DFT results

formula & symmetry & system & method & remark & mean electron effective mass [electron masses] \\
\hline
NbTaLi2O6 & R3 & - & r²SCAN & doubtful & 1.20 \\
Zr2SrPbO6 & Amm2 & - & GGA-PBEsol & doubtful & 0.92 \\
ZrTe2O8 & P-3m1 & - & r²SCAN & - & 0.60 \\
PbGeBr4 & C2/m & in the unit cell of PbGeCl4 & GLLB-SC & doubtful & 0.41 \\
AlGaInN3 & Imm2 & (001)-plane biaxial strain: +3.6%, cell clamped out of plane & GGA-PBE & - & 0.10 \\
CdSnSSe & R3m & - & GGA-PBEsol & - & 0.49 \\
MoW3S3Se5 & P3m1 & (0001)-plane biaxial strain: -3.6%, cell clamped out of plane & PBE+D3(BJ) & - & 0.46 \\
ZrHfSc4O10 & Amm2 & - & GGA-PBE & - & 2.16 \\
WSeO6 & P21 & - & GGA-PBEsol & - & 0.82 \\
B-Ta2O5 & - & at p = 6 GPa & r²SCAN & - & 1.53 \\
Cd4TeS3 & P-43m & +2.4% uniaxial strain along [111], other dimensions held & GGA-PBE & - & 0.09 \\
AlIn3P4 & P-43m & - & GGA-PBE & - & 0.09 \\